DFT results

A surface O atom (bonded to H and Si, and to Hf of the adsorbate; level with the adsorbate-free surface's top heavy atom) beside the adsorbed product of the step O-Hf(OMe)3* → O-HfH(OMe)2* + H2C=O (earlier: Hf(OMe)4 monomer binds at O-H and loses OMe as MeOH) on α-cristobalite SiO2(101) with 4.9 single silanols per nm² (coverage 0.61 per nm²) was studied in PBEsol ΔSCF on r²SCAN+rVV10 geometries (remark: its lab check passed, but had no case like this; the product may have lower forms), where its O 1s binding energy (referenced to the vacuum level of the adsorbate-free surface, calibrated to one measured line) equals 539.55 eV and its O 1s CLS relative to the substrate component equals 1.61 eV.